Calculated properties

Formula	Symmetry	Method	Modulus of rigidity [GPa]	Young's modulus of elasticity [GPa]
MnNi3Ga	C2/c, no. 15	r²SCAN	60	163
Cu2ZnSiTe3S	P1, no. 1	r²SCAN	30	77
Pr2CoGa4Si2	I4/mmm, no. 139	r²SCAN	59	144
KLaPdO3	C2/m, no. 12	r²SCAN	43	109
Sr10Fe10O29	Pmmm, no. 47	r²SCAN	93	233
Rh7Sb	Fm-3m, no. 225	r²SCAN	125	323
ScZrN2	P4/mmm	r²SCAN	179	431
TaPt6Zn	Fm-3m, no. 225	r²SCAN	106	279
Hf3SiC	Cmcm, no. 63	r²SCAN	107	265
Mg4NiO4(OH)2	P-3, no. 147	r²SCAN+U+rVV10	69	166
Sc2Zr3Ge4	P21/c	r²SCAN	62	158
Mg2Ni2Ta2O9	P-3c1, no. 165	r²SCAN+U	83	215